Simulation summary

TiO2 in the rutile structure with V on 1 of the Ti sites and N on 1 of the O sites in 16 formula units, lowest-energy ordering found, stress-free Cm structure, ideal rutile setting with a ≤ b, clamped single-domain response at 0 K; PBEsol (remark: the same calculation in r2SCAN+rVV10 missed its lab check; seems to include a switch that may be irreversible; the cell is polar, so this may be a frozen ferroelectric's response; undoped rutile TiO2 comes out much too soft); permittivity between fields of ±1 MV/cm (along c) 326; polarization induced by 1 MV/cm (along c, in the stiffer sense) 15.81 μC/cm²; energy density stored at 1 MV/cm (along c, in the stiffer sense) 6.79 J/cm³; polarization induced by 1 MV/cm (along c, in the softer sense) 41.77 μC/cm²; energy density stored at 1 MV/cm (along c, in the softer sense) 16.97 J/cm³
gaseous GeH2(thf), name: dihydrido(tetrahydrofuran)germanium; binary-encounter-Bethe (BEB) theory on Hartree-Fock orbitals with an ωB97M-V threshold (remark: this method missed its lab check); peak total electron-impact ionization cross section 15.7 Å²
hydroxylated (111)-oriented slab of bixbyite In2O3 with 3.4 bridged OH groups per nm², surface In atom (bonded to 5 O, and to N of the adsorbate; 1.6 Å below the adsorbate-free surface's top heavy atom) beside the adsorbed product of the step O-H* + SiH(NMe2)3 → O-SiH(NMe2)2* + HNMe2, adsorption density 0.56 nm⁻²; HSE06 ΔSCF on r²SCAN+rVV10 geometries (remark: its lab check passed, but had no case like this; its calibration, in a metal, may not carry over; the product may have lower forms); core-level In 3d5/2 binding energy (from the vacuum level of the adsorbate-free surface, calibrated to one measured line) 448.53 eV
Sb (R-3m, #166), cleavage along the (0001) plane, A7 lattice, split between adjacent planes of atoms spaced 2.37 Å apart; r2SCAN; rigid separation energy (at a rigid opening of 0.15 Å) 0.008 J/m²; rigid separation energy (at a rigid opening of 0.3 Å) 0.025 J/m²; rigid separation energy (at a rigid opening of 0.45 Å) 0.048 J/m²; rigid separation energy (at a rigid opening of 0.6 Å) 0.071 J/m²; rigid separation energy (at a rigid opening of 0.73 Å) 0.091 J/m²; rigid separation energy (at a rigid opening of 0.8 Å) 0.101 J/m²
breakup of surface-bound I2 into 2 adsorbed I on Ni2Al3(10-11) terminated by Al; harmonic transition-state theory on rev-vdW-DF2 (remark: this method missed its lab check on barriers; no saddle, as the path falls straight to the products; a reactant or product has no intact minimum); log10 of the backward rate constant in s⁻¹ (300 °C, per site at unit coverages) -12.0
4H-SiC, complex formed by a substitutional P impurity at the C site and Si on the C site, 4H polytype, charge +1, Cs symmetry, atom: the defect's Si, with 4 Si as neighbours; r2SCAN; on-site force constant (stiffest axis, with all other atoms held) 30.3 eV/Å²; on-site force constant (middle axis, with all other atoms held) 28.1 eV/Å²; on-site force constant (softest axis, with all other atoms held) 25.2 eV/Å²
antipolar o-ZrO2 (Pbca) doped with 6.25 cat.% Sc and with Cl on 3.12% of the anion sites, unstressed, disorder represented by a single Zr30Sc2O62Cl2 quasirandom cell; r²SCAN+rVV10; effective coordination number of Cl 3.2; mean bond length of Cl 2.507 Å
reaction Mo((CH3)3CN)2(N(CH3)2)2* → Mo((CH3)3CN)2(N(CH3)2)* + N(CH3)2* on Mo(321) precovered with 3.0 N(CH3)2 per nm², 1.67 nm² surface supercell; rev-vdW-DF2 (remark: this method missed its lab check on clean surfaces' barriers; it binds differently on the clean surface); energy of the transition state less that on the clean surface, both relative to the gas 4.85 eV